First-principles data

beryllium telluride (BeTe) (F-43m), [110]–[001] shear strain: +4.5%
functional: GFN1-xTB (tight binding)
energy relative to the unstrained cell: 10.10 meV/atom
shear stress: 3.362 GPa

arsenic(III) selenide (As2Se3), atomically thin sheet, +1.2% equibiaxial in-plane strain
functional: r²SCAN
ionization energy: 5.3 eV

RhCo3Ni2Ga6 (I4/mmm)
functional: r²SCAN
net moment: 0.3 μB/atom

As1 Nb1 Sb1 Ta1 (Cm)
functional: r²SCAN
mean distance from the Sb site to its 6 nearest neighbours: 2.806 Å

C2 Cd1 Ga1 Zr4 (P-6m2)
functional: SevenNet-l3i5 (machine-learned potential)
elastic constant C44: 47.13 GPa
Poisson's ratio (Hill average): 0.291
longitudinal speed of sound in a polycrystal: 5.065 km/s
transverse speed of sound in a polycrystal: 2.748 km/s
elastic Debye temperature: 348.3 K

manganese perrhenate (MnRe2O8) (P-3m1), biaxially strained by +1% in the (0001) plane
functional: PBEsol+DMFT
remark: not the ground state
calculated band gap: 3.0 eV

GePb5C5Sn (Pmm2)
functional: GGA-PBEsol
density of states within about 0.4 eV of the Fermi level: 0.180 states/eV per atom

Ca1 H2 S2 (P-3m1)
functional: revPBE0
calculated band gap: 5.4 eV

U2Ni3Al (P63/mmc), +2.4% uniaxial strain along [11-20], other dimensions held
functional: GGA-PBEsol
net moment: 0.4 μB/atom

Co2 Nb1 Pb1 (Fm-3m), with the lattice vectors of NbCo2Sn
functional: DFT-LDA
net moment: 0.3 μB/atom

O6 Te1 W1 (P-3)
functional: MACE-MPA-0 (machine-learned potential)
shear modulus (Hill average): 88.26 GPa
Young's modulus (Hill average): 189.0 GPa
highest zone-centre vibration of the computed cell: 990.6 cm⁻¹
energy relative to the R-3 order: -7.030 meV/atom
Poisson's ratio (Hill average): 0.071
longitudinal speed of sound in a polycrystal: 5.381 km/s

Cd2 Te5 Zn3 (I-4m2)
functional: GGA-PBEsol
volume: 30 Å³/atom

Ni1 Ru1 W1 (Cmmm)
functional: GGA-PBEsol
volume: 13 Å³/atom

Co1 Pt1 Rh1 V1 (Pmmm)
functional: GGA-PBEsol
remark: doubtful
spin polarisation near the Fermi level: -19.70 %

S1 Se5 Zr2 (Pm)
functional: rev-vdW-DF2
energy of formation: -1.1 eV/atom

Cl7 In1 Se1 (P1)
functional: r2SCAN+D4
calculated band gap: 3.3 eV

C1 Si7 Sn4 (Pm)
functional: SCAN
remark: doubtful: it includes the strain energy of another functional's geometry
energy of formation: 0.4 eV/atom

magnesium metaphosphate (MgP2O6) (P-31m)
functional: vdW-DF2
volume: 9 Å³/atom

monoclinic Cu2GeS3 (Cc), -3% biaxial strain in the (100) plane
functional: GGA-PBEsol
volume: 17 Å³/atom

Cl3 F3 Si1 Sn1 (C2/m)
functional: rVV10
calculated band gap: 2.8 eV

perovskite thallium manganese trifluoride, under uniaxial strain of +2% in the [001] direction
functional: HSE
largest spin moment on one atom: 4.620 μB
experimental value: unstrained TlMnF3 (cubic perovskite, Pm-3m): ordered moment 4.9 μB (for Mn, 4.2 K, neutron diffraction)

Ag1 Cl6 Fr2 (Fm-3m), at p = 1.5 GPa
functional: GGA-PBEsol
volume: 27 Å³/atom

Cu2CdSiS4 (Pmn21), +0.75% biaxial strain in the (010) plane
functional: r²SCAN
energy relative to the unstrained cell: 0.832 meV/atom
mean in-plane stress, positive in tension: 1.024 GPa

Al1 Li1 Ni2 (P4/mmm)
functional: GGA-PBEsol
remark: without LO-TO splitting
top optical phonon: 502 cm-1

Bi1 Mn2 Sb3 (Fmm2)
functional: GGA-PBEsol
density of states within about 0.2 eV of the Fermi level: 0.625 states/eV per atom
spin polarisation near the Fermi level: -5.68 %
largest spin moment on one atom: 2.962 μB

Ti2CoSb (P21/m)
functional: DFT-LDA
remark: doubtful: it includes the strain energy of another functional's geometry
energy of formation: -0.4 eV/atom

Al3 Cu2 Ni2 (I4mm)
functional: r2SCAN+rVV10
volume: 12 Å³/atom

Ca1 Cd1 Nb4 O12 (C2/m), under uniaxial strain of -1% in the [010] direction
functional: PET-OMAD-S (machine-learned potential)
energy relative to the unstrained cell: 0.701 meV/atom
uniaxial stress, positive in tension: -1.705 GPa

MoTaS4 (P-6m2)
functional: DFT-LDA
energy of formation: -1.2 eV/atom

Cu2 Ni5 Ti1 (I4/mmm), biaxially strained by +1.6% in the (001) plane
functional: DFT-LDA
remark: doubtful: the average over energy may be far from the value at the Fermi level itself, and can even change the other way
density of states within about 0.2 eV of the Fermi level: 0.629 states/eV per atom

As1 Ca1 (P-62m)
functional: r²SCAN
energy of formation: -1.3 eV/atom

Ba1 Ca2 F1 Ga1 O4 (I4/mcm), biaxially strained by -3% in the (001) plane, cell otherwise fixed
functional: HSE
calculated band gap: 6.4 eV